protonolysis reaction TaF5(g) + HCOOH(g) → Ta(HCOO)F4(g) + HF(g) / ωB97M-V//ωB97X-D3(BJ) (remark: this method missed its lab check on activation energies; the saddle lies below the separated products) / ΔH‡(298 K) relative to separated reactants on the singlet surface -15.5 kJ/mol
gas-phase reaction Al(OMe)3 + NH3 → Al(NH2)(OMe)2 + MeOH / PBE0-D3(BJ) (remark: not checked against measurements; the saddle lies below the separated products; the reactants first form a complex; the barrier from the reactants' complex may be much higher) / apparent enthalpy barrier of the single step at 298 K, relative to infinitely separated reactants -41.2 kJ/mol / ΔS^‡ of the elementary step at 298 K and 1 bar, vs. separated reactants -142 J/(mol K)
gas-phase reaction PH2(NMe2) → PH3 + MeN=CH2 / r²SCAN-D4//PBE0-D3(BJ) (remark: not checked against measurements) / ΔH‡ (298 K), one step 284.3 kJ/mol
gas-phase reaction Al(CH3CH(CH2)CH3)2(acac) → Al(CH3C(O)CHC(CH2)O)(CH3CH(CH2)CH3) + CH3CH(CH3)CH3, acac: acetylacetonate / r²SCAN+rVV10//PBE0-D3(BJ) (remark: the same calculation in ωB97M-V missed its lab check on main-group barriers) / enthalpy of activation at 298 K for a single step 202.5 kJ/mol